Simulation summary

iron cobalt silicide (Fe2Co3Si) [P-3m1] was studied in DFT-r2SCAN, where its maximum local magnetic moment equals 3.14 μ_B, its saturation magnetisation μ_0M_s equals 1.88 T, its modulus of the electron spin polarization P(EF) equals 23 % and its energy of the lowest non-ferromagnetic order relative to the ferromagnetic state equals 114 meV per magnetic atom.
NP3V5 [P63/mcm] (compare: mixture) was studied in RPBE against the same mixture relaxed again, where its energy above the competing-phase mixture (RPBE) equals 76 meV per atom.